DFT results

transition-state theory on rev-vdW-DF2//r2SCAN+rVV10 run on a-Si3N4 slab terminated by NH2 (4.3 nm⁻²) and NH (4.3 nm⁻²), reaction [C7H5O2]* + HfCl4 → Cl* + [C7H5O2]HfCl3 at a full inhibitor layer of benzoic acid (bound by PhCOOH + NH2* → C7H5O2* + NH3; 4.3 per nm²), 1.16 nm² cell, gas at 10 Pa (remark: not checked against measurements; a higher saddle may lie on the way; its edge-sharing tetrahedra may be unusually reactive; one patch of a glass that a learned potential made; the slab has a lower form; with estimated vibrations) finished: Arrhenius activation energy at 250 °C, relative to the adsorbed state = 2.81 eV, log10 of the first-order rate constant for reaction of the adsorbed species, in s⁻¹, at 250 °C = -16.3, log10 kr (reverse reaction, kr in s⁻¹) at 250 °C = -3.8, log10 of the reaction probability per surface collision at 250 °C = -30.7
transition-state theory on optB88-vdW//r2SCAN+rVV10 run on methylated amorphous SiO2 with 2.8 × 10¹⁴ Si-CH3/cm² and 1.4 × 10¹⁴ OH/cm² (SiOCH model), reaction [C4H12NSi]* + Ru(dmbd)(CO)3 → [C4H12NSi]Ru(dmbd)(CO)2* + CO (Ru(dmbd)(CO)3 = tricarbonyl(2,3-dimethylbutadiene)ruthenium) at a full inhibitor layer of bis(dimethylamino)dimethylsilane (bound by SiMe2(NMe2)2 + H* → SiC4H12N* + C2H7N; 0.7 per nm²), 1.45 nm² cell, gas at 10 Pa (remark: not checked against measurements; an unconfirmed saddle; one patch of a glass that a learned potential made; the slab may have a lower form; with estimated vibrations) finished: Arrhenius activation energy at 250 °C, relative to the adsorbed state = 1.74 eV, log10 of the first-order rate constant for reaction of the adsorbed species, in s⁻¹, at 250 °C = -4.8, log10 kr (reverse reaction, kr in s⁻¹) at 250 °C = 7.8, log10 of the reaction probability per surface collision at 250 °C = -16.4
transition-state theory on r2SCAN+rVV10 run on H-terminated Ge(100)-(2×1), one H per surface dimer atom, reaction Ge-H* + SiH3Cl → Ge-Cl* + SiH4, 1.28 nm² cell, gas at 10 Pa (remark: this method missed its lab check on sticking probabilities; a lower path may exist) finished: Arrhenius activation energy at 250 °C, relative to the adsorbed state = 1.58 eV, log10 of the forward prefactor in s⁻¹ at 250 °C, with the adsorbed state as the initial state = 12.7, log10 of the first-order rate constant for reaction of the adsorbed species, in s⁻¹, at 250 °C = -2.5, log10 kr (reverse reaction, kr in s⁻¹) at 250 °C = -1.6, log10 of the reaction probability per surface collision at 250 °C = -16.1
transition-state theory on r2SCAN+rVV10 run on bare TiN(100), reaction MoO2Cl2 → MoO2Cl* + Cl* at a full inhibitor layer of 3-hexyne (bound by hexyne → C6H9* + ½ H2; 2.8 per nm²), less one molecule per cell,, 1.78 nm² cell, gas at 10 Pa (remark: not checked against measurements; its electronic state is in doubt; with estimated vibrations) finished: Arrhenius activation energy at 400 °C, relative to the adsorbed state = 0.75 eV, log10 of the forward prefactor in s⁻¹ at 400 °C, with the adsorbed state as the initial state = 13.2, log10 of the first-order rate constant for reaction of the adsorbed species, in s⁻¹, at 400 °C = 7.6, lg(rf / s⁻¹) per site, reverse reaction excluded, T = 400 °C = 4.2